At the r2SCAN level, F on O's site next to Si on Y's site in cubic Y2O3 (Ia-3) (charge -2, on the Y site with 6 O at 2.25 to 2.33 Å) (remark: such values missed their lab check, which had only other elements) shows an initial-state Y 3d core-level binding energy shift relative to the pristine crystal for an atom 4.3 Å from the defect center (higher value of 2 inequivalent site types at that distance) of -0.67 eV and an initial-state Y 3d core-level binding energy shift relative to the pristine crystal for an atom 5.5 Å from the defect center of -0.62 eV.